{"compound": "CoGa2", "space_group": "Fm-3m", "method": "r²SCAN, for the best-conducting or the mean polarisation", "remark": "above a zero of ε1 at 2.72 eV that is too damped to count", "lowest plasmon energy (best-conducting or mean polarization) [eV]": 16.12}
{"compound": "RhSn3", "space_group": "Cmce", "method": "r2SCAN", "cell volume per atom [Å^3/atom]": 22}
{"compound": "CsNbWO6", "space_group": "Cc", "method": "r2SCAN", "shear modulus G [GPa]": 49, "Young's modulus E [GPa]": 127}
{"compound": "LiTl2ZnScTe4", "space_group": "R3m", "system": "temperature: 600, bands: hse06, carriers: holes, doping: 19", "method": "AMSET without the carriers' screening of phonons (r²SCAN's bands fitted to HSE06's, with spin-orbit coupling)", "Seebeck coefficient calculated with AMSET at 600 K and a hole concentration of 10¹⁹ cm⁻³ [uV/K]": 213, "AMSET-calculated p-type power factor maximized over carrier concentration at 600 K [μW/(cm K²)]": 3.3, "p-type PF_max (AMSET, best axis, 600 K) [μW/(cm K²)]": 4.8, "ratio of the maximum p-type power factor along the best axis to the worst-axis power factor at the same carrier concentration (AMSET, 600 K)": 1.9, "p-type zT_max at 600 K for an assumed κ_lat": 0.17}